Computed values

| compound | symmetry | case | functional | surface energy [J/m^2] |
|---|---|---|---|---|
| Sc3HfN(0001) surface | P3m1 | - | r2SCAN | 1.32 |
| BaSr2As2 | P-3m1 | (01-13) surface | r2SCAN | 0.58 |
| ThCo(20-21) surface | P6_3/mmc | no spin | r2SCAN+rVV10 | 1.61 |
| Ba2Si3O8 | P21/c | (102) surface | r2SCAN | 0.79 |
| α-Pt2Si(213) surface | - | - | r2SCAN | 1.52 |
| Ti6Ta3Sn4C6(0001) surface | R-3m | - | r2SCAN | 0.38 |
| Ru2Si | Pnma | (010) surface | r2SCAN | 2.39 |
| CaReB4(110) surface | Pbam | - | r2SCAN | 2.43 |